At the DD-RSH-CAM level, TbAgSe2 (terbium silver selenide) in No. 62 (remark: 4f levels left out) shows a theoretical band-gap energy of 3.02 eV.
At the r2SCAN+rVV10 level, 3R-CuAlO2 (remark: no self-trapped carrier was found) shows an E_ST (hole) of 0.00 eV.